Within r2SCAN, niobium gallium nitride (Nb2GaN) [P6_3/mmc, no. 194] is found to have a states at the Fermi level per eV per atom of its element (Nb 4d) of 0.48, a states at the Fermi level per eV per atom of its element (Ga 4s) of 0.020, a states at the Fermi level per eV per atom of its element (Ga 4p) of 0.053 and a states at the Fermi level per eV per atom of its element (N 2p) of 0.062.
Within r2SCAN, gallium germanide (Ga3Ge) [P6_3/mmc, no. 194] is found to have a states at the Fermi level per eV per atom of its element (Ga 4s) of 0.12, a states at the Fermi level per eV per atom of its element (Ga 4p) of 0.22, a states at the Fermi level per eV per atom of its element (Ge 4s) of 0.056 and a states at the Fermi level per eV per atom of its element (Ge 4p) of 0.47.